Computed values

DD-PBE0 on HSE06 geometries run on baddeleyite (O2Zr), Cl on the O site next to the H interstitial, charge -1, spin 1/2, on the O site with 3 Zr at a mean 2.09 Å, about C1 symmetry, nucleus: Zr with 6 O at 2.12 to 2.30 Å and 1 Cl at 2.47 Å, with the most spin (remark: not checked against measurements) finished: C_Q(⁹¹Zr) = -27.0 MHz
r2SCAN+rVV10 run on orthorhombic antipolar HfO2 (space group No. 61, Pbca) containing aluminum on 12.5% of its cation sites and charge-balancing oxygen vacancies on 3.12% of its O sites, clamped to the polar phase's (111) plane at +2% biaxial strain, in its own lowest orientation, one quasi-random Hf28Al4O62 cell finished: mean Bader charge on Al atoms = 2.59 e, mean Bader charge on Hf atoms = 2.72 e, mean Bader charge on O atoms = -1.40 e
RPBE//rev-vdW-DF2 run on reaction Hf(CH3O)(MeCp)2(CH3)(NH2)* → Hf(CH3O)(MeCp)2(CH3)* + NH2* on Hf/N-terminated HfN(100) finished: E_a from the adsorbed reactant = 0.81 eV
r2SCAN molecular dynamics run on hydroxylated monoclinic HfO2(001), with 7.6 bridging OH per nm², then modified (added HCl: 5.7 per nm²), recoil ejection of H2O from the surface, kick along the outward normal to the group H2O as a whole, which has 1 O-Hf bond to the surface and whose O lies 1.14 Å below the highest atom, 1.06 nm² cell at 0 K (remark: not checked against measurements) finished: outward E_kin of H2O after escape (estimate for 2.02 eV recoil) = 0.10 eV, outward E_kin of H2O after escape (estimate for 3.114 eV recoil) = 1.18 eV
DD-r2SCAN run on α-Al2O3 (R-3c), Mg on Al's site next to Y on Al's site, in its lowest form at each charge (remark: not checked against measurements) finished: (+1/0) thermodynamic transition level above the valence band edge = 1.40 eV, linear pressure coefficient of ε(+1/0) − E_VBM = -13 meV/GPa, d[E_C − ε(+1/0)]/dP = 64 meV/GPa
r2SCAN meta-GGA run on a-GaZnO (Ga:Zn = 1:1), O atom (bonded to 1 Ga and 3 Zn at 1.82 to 2.06 Å), defect-free, quenched sample 8 (remark: such values missed their lab check; a learned potential made the glass) finished: ¹⁷O NMR quadrupolar coupling parameter C_Q = -3.24 MHz, electric field gradient asymmetry parameter = 0.26
r2SCAN ΔSCF run on amorphous InGaZnO4, metal with a share of the trapped electrons at an O vacancy holding one H (charge -1; with two electrons trapped on metals) (remark: not checked against measurements; a learned potential made the glass; without the cell's charged background, about 0.2 eV higher per unit of positive charge; most sites may ionize in a larger cell; some sites aren't minima in HSE06; some sites include a lasting rearrangement of the glass; most sites are probably less stable than at charge +1) finished: mean In 3d core-level binding-energy shift over 50 In sites (relative to the In mean in the defect-free film) = -0.46 eV, In 3d BE shift vs. the defect-free film's In mean (lowest of 50 In sites) = -1.19 eV, XPS binding-energy shift of In 3d from the indium average in the defect-free film (highest value among 50 sites where the probed atom is In) = 0.39 eV, In 3d core-level shift (CLS) averaged over the 14 sites with 3 O as bonded neighbours and referenced to the mean In binding energy in the defect-free film = -0.36 eV, In 3d core-level shift (CLS) averaged over the 22 sites with 4 O as bonded neighbours and referenced to the mean In binding energy in the defect-free film = -0.54 eV, chemical shift of the In 3d binding energy with respect to its average in the defect-free film, averaged over the 4 In atoms bound to 4 O and 1 H = -0.52 eV
HSE06 on r2SCAN geometries run on amorphous In2O3, O atom (bonded to 3 In; 3.05 Å from the defect) at an O vacancy holding one H (charge +1; as H on metal; the missing O was bonded to 4 In; nearest metals In at 2.0 Å, In at 2.3 Å, In at 2.4 Å, In at 2.8 Å and In at 4.0 Å) (remark: such values missed their lab check; a learned potential made the glass) finished: ¹⁷O NMR quadrupolar coupling parameter C_Q = 4.22 MHz
HSE06 hybrid DFT run on tetragonal ordered In0.5Al0.5P (P-4m2), Zn on the In site (remark: not checked against measurements) finished: maximum stable charge state, q_max = 0.00 e, lowest stable charge state q = -1 e
DFT (PBEsol) run on OH-terminated α-cristobalite SiO2(101) with 4.9 single Si-OH groups per nm², band of the O-H stretch of hydrogen-bonded OH bonded to Ge (the higher in wavenumber of 2 such; one mode per cell) at the reacting site after the step Ge-O-H* + Hf(NMe2)4 → Ge-O-Hf(NMe2)3* + HNMe2 (earlier: GeCl4 binds at O-H and loses Cl as HCl, then H2O replaces the grafted group's Cl with OH, releasing HCl (three times)), 1.6 nm² cell (remark: not checked against measurements; the product may have lower forms) finished: per-cell infrared absorption intensity for light polarized normal to the surface = 9.0 km/mol
r2SCAN + T-matrix and Boltzmann transport run on beta-Ga2O3, Ba on the Ga site, tetrahedral Ga site, charge -1, no free-carrier scattering, 1e20 defects/cm³, averaged over directions (remark: this method missed its lab check on dopants that give free carriers; the defect's scattering is probably a little low) finished: κ_lat at 300 K with the defect modeled as a pure force-constant perturbation = 11.6 W/(m K)
r2SCAN meta-GGA run on GaN (P63mc) at a doping level of 1.2×10²¹ cm⁻³ (2.78% substitution of N by Sb), periodic array of neutral dopants, at the undoped r2SCAN lattice, no spin-orbit coupling (remark: not checked against measurements) finished: number of free carriers each dopant contributes to the host bands = 0.00